Calculated properties

| crystal | symmetry | case | theory | remark | γ_surf [J/m^2] |
|---|---|---|---|---|---|
| MoAlSb | I4mm | (100) surface, 8.6 Å film | r2SCAN | - | 2.04 |
| trigonal Co2Ni7 | P-31m | (11-20)-oriented surface, film 6.4 angstroms in thickness | EAM (force field) | - | 2.07 |
| tetragonal CrPd3Ti4 | P4/mmm | (110)-oriented surface, film 8.3 angstroms in thickness | PBEsol | - | 2.11 |
| rhombohedral CdHg2Te5Zn2 | R3m | (010)-oriented surface, film 6.7 angstroms in thickness | HSE06 | - | 0.20 |
| RbLi2BiCl6 | R-3 | (11-20) surface, 6.6 Å film | PBEsol | doubtful: the cells may differ in a second way, such as a distortion that only some of them made, so their differences needn't come from the stated change | 0.16 |
| Pd2Se3 | Pbcn | (010) surface, 9.8 Å film | HSE06 | doubtful: it includes the strain energy of another functional's geometry | 0.50 |
| monoclinic CdSe2Te2Zn3 | Cm | (010)-oriented surface, film 8.4 angstroms in thickness | HSE06 | - | 0.23 |
| cubic MgS8V4 | F-43m | (001)-oriented surface, film 9.7 angstroms in thickness | LDA | doubtful: it includes the strain energy of another functional's geometry | 0.53 |
| tetragonal In4SnTe5 | I4/mmm | (100)-oriented surface, film 8.8 angstroms in thickness | MACE-MPA-0 (machine-learned potential) | doubtful: the cells may differ in a second way, such as a distortion that only some of them made, so their differences needn't come from the stated change | 0.16 |
| tetragonal Ag4MgPd5 | P4/mmm | (101)-oriented surface, film 12.3 angstroms in thickness | HSE06 | doubtful: it includes the strain energy of another functional's geometry | 1.29 |
| orthorhombic Nb2Ti | Cmcm | (001)-oriented surface, film 11.9 angstroms in thickness | vdW-DF3-opt1 | doubtful: it includes the strain energy of another functional's geometry | 2.13 |
| tetragonal Al3BaZn | I-4m2 | (100)-oriented surface, film 8.9 angstroms in thickness | r²SCAN+SOC | doubtful: it includes the strain energy of another functional's geometry | 0.86 |
| tetragonal AlBN2 | P-4m2 | (100)-oriented surface, film 7.0 angstroms in thickness | HSE06 | - | 2.07 |
| tetragonal O2Sb3Sr6 | I4/mmm | (101)-oriented surface, film 14.6 angstroms in thickness | MACE-MPA-0 (machine-learned potential) | - | 0.58 |
| monoclinic Hg2Se3Te2Zn3 | Cm | (010)-oriented surface, film 8.5 angstroms in thickness | PBEsol | - | 0.25 |
| tetragonal AgLaO | P4/nmm | (100)-oriented surface, film 6.0 angstroms in thickness | MACE-MPA-0 (machine-learned potential) | - | 0.69 |